DFT results

- atomic F adsorbed on Al-terminated RuAl(100) precovered with 16.7 F per nm², 1.07 nm² cell: rev-vdW-DF2 (remark: the surface itself rearranges; the search may have missed a lower arrangement of the layer) shortest F–Al bond length between adsorbate and surface 1.86 Å
- atomic F adsorbed on fluorinated α-Al2O3(1-102), with 8.2 terminal F and 8.2 bridging F per nm², coverage 0.82 per nm²: r2SCAN+rVV10 (remark: the gap nearly closes, so it's sensitive to the cell and method; the clean slab may have lower forms; the surface is metastable, as it has a lower form; a bond of the surface opens) shortest bond from adsorbate F to surface Al 1.63 Å